Simulation summary

Compound	Space group	System	Functional	Remark	Result	measured
ordered GaSe₀.₂₅S₀.₇₅	Pm, #6	-	PBEsol	-	transverse speed of sound in a polycrystal 1.729 km/s; elastic Debye temperature 202.0 K	-
YInGa₄Al₂N₈	Pm, #6	-2.4% uniaxial deformation along [100]	PBEsol	-	lattice constant a 5.563 Å; lattice constant b 3.291 Å; lattice constant c 10.69 Å; density 5.502 g/cm³; mean distance to the nearest neighbour 1.938 Å; shortest distance from Y to its first shell of neighbours 2.116 Å	-
ruthenium iridium oxide (RuIrO₄)	Cmmm, #65	-0.75% (100) biaxial strain	MACE-MPA-0 (machine-learned potential)	-	energy relative to the unstrained cell 2.009 meV/atom; mean in-plane stress, positive in tension -3.950 GPa	-
magnesium cadmium tin oxide (MgCdSn₂O₆)	Cm, #8	-2% uniaxial deformation along [100]	r2SCAN	doubtful	hole mass (harmonic mean over directions) 4.692 m_e	-
indium gallium aluminum nitride (In₂GaAlN₄)	P3m1, #156	-	HSE06@PBE	-	calculated smallest direct gap 1.510 eV	-
LiNbO3-type MgSiO₃	-	-	r2SCAN+rVV10	-	electron effective mass 0.43 electron masses	-
hafnium niobium carbide (HfNbC₂)	P4/mmm, #123	-	PBEsol	-	lattice constant a 3.201 Å; lattice constant c 4.516 Å; density 10.60 g/cm³; mean distance to the nearest neighbour 2.258 Å; shortest distance from Hf to its first shell of neighbours 2.258 Å; longest distance from Hf to its first shell of neighbours 2.263 Å	-
lead aluminum vanadium oxide (Pb₂AlVO₆)	P4/mmm, #123	at a pressure of 4 GPa	PBE	-	calculated band gap 0.00 eV	-
L12 Ag₃In	-	+3% uniaxial deformation along [001]	LDA	doubtful: the k-mesh, or the interpolation on it, may be too coarse; without LO-TO splitting	highest zone-center phonon 177 cm⁻¹	-
magnesium silver antimonide (Mg₁₄AgSb)	P6̄m2, #187	+1% uniaxial deformation along [0001]	TPSS	-	calculated band gap 0.00 eV	-
LaAsTe	Pnma	+3.6% biaxial strain in the (001) plane, other dimensions held	r2SCAN	-	energy relative to the unstrained cell 31.81 meV/atom; mean in-plane stress, positive in tension 4.542 GPa	-
GeHfO₄	Cmmm, #65	-	WC	-	electron effective mass 0.34 electron masses	-
ScGe₂SbTe₅	P3m1, #156	+2.4% biaxial strain in (0001), no Poisson relaxation	rev-vdW-DF2	-	mean distance to the nearest neighbour 2.967 Å; shortest distance from Ge to its first shell of neighbours 2.952 Å; longest distance from Ge to its first shell of neighbours 3.138 Å	-
ZrSn₃S₄Se₄	P3m1, #156	-	LAK	-	electron effective mass 0.53 electron masses	-
TbMnGe	Pnma	-	PBE	-	formation energy -0.52 eV per atom	-
intermetallic TiTa₂NbRu₄	Cmmm, #65	at a pressure of 8 GPa	revPBE	-	density of states within about 0.2 eV of the Fermi level 0.881 states/eV per atom	-
ScGaAl2N4	P-42m	+1.6% biaxial strain in the (001) plane	PBEsol	-	volume 11.7 Å³ per atom	-
Cd3BeS2Se2	Cmm2	-	MACE-MPA-0+D3(BJ) (machine-learned potential)	-	shear modulus (Hill average) 19.20 GPa; Young's modulus (Hill average) 51.94 GPa; Poisson's ratio (Hill average) 0.353; longitudinal speed of sound in a polycrystal 4.094 km/s; transverse speed of sound in a polycrystal 1.952 km/s; elastic Debye temperature 228.5 K	-
magnesium cadmium zinc oxide (MgCdZnO₃)	P3m1, #156	+1% (0001) biaxial strain	PBEsol	without LO-TO splitting	highest zone-center phonon 598 cm⁻¹	-
WTaSeTe3	P3m1	-	r2SCAN+rVV10	-	density of states within about 0.2 eV of the Fermi level 0.578 states/eV per atom	-
Mn2PAs	P-6m2	-	LDA	-	volume 13.3 Å³ per atom	-
ordered Ge₀.₅Si₀.₅O₂	P321, #150	-1% (0001) biaxial strain	r2SCAN	-	energy relative to the unstrained cell 1.099 meV/atom; mean in-plane stress, positive in tension -0.685 GPa	-
Sn₃S₄Se₂	Cm, #8	-2.25% biaxial strain in (001), no Poisson relaxation	PBE+D3(BJ)	-	mean distance to the nearest neighbour 2.591 Å; shortest distance from Se to its first shell of neighbours 2.663 Å; longest distance from Se to its first shell of neighbours 2.685 Å	-
Y2AlN3	Immm	-	CHGNet 0.3.0 (machine-learned potential)	-	shear modulus (Hill average) 71.64 GPa; Young's modulus (Hill average) 190.1 GPa; Poisson's ratio (Hill average) 0.326; longitudinal speed of sound in a polycrystal 7.252 km/s; transverse speed of sound in a polycrystal 3.682 km/s; elastic Debye temperature 523.5 K	-
rutile TiO₂	-	+1.5% (001) biaxial strain	GW (G0W0@PBE)	-	calculated band gap 3.23 eV	unstrained TiO2 (rutile, P42/mnm): band gap = 3.02 eV (indirect)
platinum tin silicide (Pt₆SnSi₂)	P6̄2m, #189	-	PET-OMAD-S (machine-learned potential)	-	elastic constant C11 220.9 GPa; elastic constant C12 264.3 GPa; elastic constant C13 183.4 GPa; elastic constant C33 209.6 GPa; elastic constant C44 74.76 GPa	-
RuWCN	Pmn2₁, #31	-	PBE	-	density of states within about 0.2 eV of the Fermi level 0.399 states/eV per atom	-
Cd4HgSe5	P63mc	-	MACE-MPA-0+D3(BJ) (machine-learned potential)	-	elastic Debye temperature 149.9 K	-
intermetallic TiW	Cmmm, #65	-	PBE	-	lattice constant a 3.173 Å; lattice constant b 4.542 Å; lattice constant c 4.487 Å; density 11.90 g/cm³; mean distance to the nearest neighbour 2.748 Å; shortest distance from W to its first shell of neighbours 2.748 Å	-
scandium iron boride (Sc₂Fe₂₁B₆)	Fm3̄m, #225	-	PBE	-	formation energy -0.24 eV per atom	-
Li3SnC2	Imm2	at 4 GPa	vdW-DF-C09	-	volume 14.9 Å³ per atom	-
lead mercury selenide (PbHgSe₂)	R3m, #160	-	PBE+D3(BJ)	-	formation energy -0.15 eV per atom	-